First-principles data

With DFT-r2SCAN, we obtain for GaIn₂AlP₄ [Pm] a polycrystalline shear wave velocity of 3.216 km/s and a Debye temperature ΘD from the average sound velocity of 375.1 K. With MACE-MPA-0 (machine-learned potential), we obtain for Al₂Ga₂ScHf₃ [C2/m] a polycrystalline shear wave velocity of 2.657 km/s and a Debye temperature ΘD from the average sound velocity of 331.9 K.